DFT results

PBEsol gives niobium replacing rhodium at the 60-degree (1/2)⟨110⟩ dislocation in Rh (space group Fm-3m) (Burgers vector b = 1/2⟨110⟩, ξ = ⟨110⟩, glide on (111), linear defect density of 1 per 8.0 Å) (remark: the same calculation in r2SCAN missed its lab check in other metals) a dislocation binding energy Eb (Eb > 0 means attraction) of 0.42 eV.

r²SCAN gives H interstitial at the 90° Shockley partial dislocation in Ge (space group Fd-3m) (Burgers vector 1/6⟨112⟩, line along ⟨110⟩, glide plane (111), core structure: glide set, with the double-period reconstruction, one defect per 16.1 Å of line) (remark: this method missed its lab check in Si) an Eb to the dislocation (Eb > 0 attractive), EF − E_VBM = 0.02 eV of 0.49 eV and an Eb to the dislocation (Eb > 0 attractive), EF − E_VBM = 0.24 eV of 0.66 eV.

dielectric-dependent r2SCAN hybrid on r2SCAN geometries predicts that Sb dopant on the Si lattice site at the Shockley partial with 90° between its line and Burgers vector in Si (space group Fd-3m) (Burgers vector 1/6⟨112⟩, line along ⟨110⟩, glide plane (111), core structure: glide set, with the single-period reconstruction, one defect per 15.4 Å of line) (remark: the same calculation in r2SCAN missed its lab check) has a defect–dislocation binding energy for q = +1, positive for attraction of 0.29 eV.

r²SCAN predicts that Ge substituting for Ga at an a-type threading edge dislocation (TED) in GaN (space group P6₃mc) (Burgers vector 1/3⟨11-20⟩, line along [0001], glide plane (1-100), core structure: 5/7 ring, one defect per 10.4 Å of line) (remark: this method missed its lab check in Si) has a defect–dislocation binding energy for q = +1, positive for attraction of 0.83 eV.

r2SCAN on PBEsol geometries predicts that rhenium replacing copper at the 60-degree (1/2)⟨110⟩ dislocation in Cu (space group Fm-3m) (Burgers vector b = 1/2⟨110⟩, ξ = ⟨110⟩, glide on (111), linear defect density of 1 per 7.6 Å) (remark: this method missed its lab check) has a dislocation binding energy Eb (Eb > 0 means attraction) of 0.08 eV.

r²SCAN predicts that Mg substituting for Ga at an undissociated screw dislocation in GaAs (space group F-43m) (Burgers vector 1/2⟨110⟩, line along ⟨110⟩, core structure: glide set, reconstructed with a double period, one defect per 16.0 Å of line) (remark: this method missed its lab check in Si) has a defect–dislocation binding energy for q = -1, positive for attraction of 0.51 eV.

r2SCAN on PBEsol geometries predicts that tin replacing aluminum at the 60-degree (1/2)⟨110⟩ dislocation in Al (space group Fm-3m) (Burgers vector b = 1/2⟨110⟩, ξ = ⟨110⟩, glide on (111), linear defect density of 1 per 8.5 Å) (remark: this method missed its lab check) has a dislocation binding energy Eb (Eb > 0 means attraction) of 0.48 eV.

r2SCAN on PBEsol geometries gives Al replacing Ru at the 1/3⟨11-20⟩(0001) edge dislocation in Ru (space group P6₃/mmc) (dislocation with 1/3⟨11-20⟩ Burgers vector on the (0001) slip plane, line parallel to ⟨1-100⟩, supercell length 9.3 Å per defect along the line) (remark: this method missed its lab check in other metals) a dislocation binding energy Eb (Eb > 0 means attraction) of 1.03 eV.

r²SCAN gives Si-site Al impurity at the basal 30° Shockley partial dislocation with C core in SiC (space group P6₃mc) (4H polytype, Burgers vector 1/3⟨1-100⟩, line along ⟨11-20⟩, glide plane (0001), core structure: glide set, with its core atoms paired along the line, one defect per 12.3 Å of line) (remark: this method missed its lab check in Si) an Eb to the dislocation (Eb > 0 attractive), EF − E_VBM = 0.44 eV of 0.37 eV and an Eb to the dislocation (Eb > 0 attractive), EF − E_VBM = 1.85 eV of 0.37 eV.

r2SCAN on PBEsol geometries predicts that substitutional Ag on the Nb site at the 1/2⟨111⟩ edge dislocation in Nb (space group Im-3m) (Burgers vector b = 1/2⟨111⟩, ξ = ⟨112⟩, glide on (110), linear defect density of 1 per 8.0 Å) (remark: this method missed its lab check in other metals) has a dislocation binding energy Eb (Eb > 0 means attraction) of 0.06 eV.

HSE06 on r2SCAN geometries gives Si on In's site at the In core of the 30° Shockley partial in InP (space group F-43m) (Burgers vector 1/6⟨112⟩, line along ⟨110⟩, glide plane (111), core structure: glide set, with its core atoms paired along the line, one defect per 16.7 Å of line) (remark: the same calculation in r2SCAN missed its lab check in Si; includes the potential of a charged line, which depends on the cell) an Eb to the dislocation (Eb > 0 attractive), EF − E_VBM = 0.83 eV of 0.74 eV and an Eb to the dislocation (Eb > 0 attractive), EF − E_VBM = 1.33 eV of 0.74 eV.

RPBE gives substitutional Zn on the Ni site at the 1/2⟨110⟩ edge dislocation in Ni (space group Fm-3m) (Burgers vector b = 1/2⟨110⟩, ξ = ⟨112⟩, glide on (111), linear defect density of 1 per 8.7 Å) (remark: the same calculation in r2SCAN missed its lab check) a dislocation binding energy Eb (Eb > 0 means attraction) of 0.19 eV.

RPBE on PBEsol geometries predicts that Sn on Mo's site at the 1/2⟨111⟩ screw dislocation in Mo (space group Im-3m) (Burgers vector 1/2⟨111⟩, line along ⟨111⟩, one defect per 8.1 Å of line) (remark: the same calculation in r2SCAN missed its lab check in other metals) has a dislocation binding energy Eb (Eb > 0 means attraction) of 0.58 eV.

PBEsol predicts that substitutional Rh (W site) at the 1/2⟨111⟩ dislocation of screw character in W (space group Im-3m) (b = 1/2⟨111⟩, line direction ⟨111⟩, defect spacing of 8.2 Å along the line) (remark: the same calculation in r2SCAN missed its lab check) has a dislocation binding energy Eb (Eb > 0 means attraction) of 1.13 eV.

r²SCAN gives O interstitial at the P-core Lomer dislocation in GaP (space group F-43m) (Burgers vector 1/2⟨110⟩, line along ⟨110⟩, glide plane (001), core structure: 5/7 ring, one defect per 15.4 Å of line) (remark: this method missed its lab check in Si; the crystal between the cell's cores is strongly sheared) an Eb to the dislocation (Eb > 0 attractive), EF − E_VBM = 0.34 eV of 1.35 eV and an Eb to the dislocation (Eb > 0 attractive), EF − E_VBM = 1.14 eV of 1.86 eV.

r2SCAN on PBEsol geometries predicts that tin replacing iridium at the 60-degree (1/2)⟨110⟩ dislocation in Ir (space group Fm-3m) (Burgers vector b = 1/2⟨110⟩, ξ = ⟨110⟩, glide on (111), linear defect density of 1 per 8.1 Å) (remark: this method missed its lab check in other metals) has a dislocation binding energy Eb (Eb > 0 means attraction) of 1.07 eV.